Computed values

Q: What does LDA give for the (110) surface of Ti2MnFe in Fm-3m (8.3 Å film)?
A: The total magnetic moment per atom is 0.38 μB/atom.

Task: estimate the PBEsol result for tetragonal V4Ru3Co(110) in P4/mmm (film thickness 4.2 Å).
Answer: total magnetic moment per atom 0.00 μB/atom

Q: What does optPBE-vdW give for Y2V2O7 in C2/m?
A: The total magnetic moment per atom is 0.18 μB/atom.

Q: What does r²SCAN give for cubic IrCoGe2 in Fm-3m?
A: The total magnetic moment per atom is 0.43 μB/atom.

Task: estimate the PBEsol result for Fe5Ni6Cu in Cmmm.
Answer: total magnetic moment per atom 1.37 μB/atom

Task: estimate the N12 result for tetragonal Fe2Ni3Cu(110) in P4/mmm (film thickness 3.5 Å).
Answer: total magnetic moment per atom 1.25 μB/atom

Q: What does LDA give for orthorhombic K2CuVSe4(100) in Fddd (film thickness 5.5 Å)?
A: The total magnetic moment per atom is 0.12 μB/atom.

Q: What does HSEsol give for hexagonal Co3PtNi3(0001) in P63/m (film thickness 6.1 Å)?
A: The total magnetic moment per atom is 1.35 μB/atom.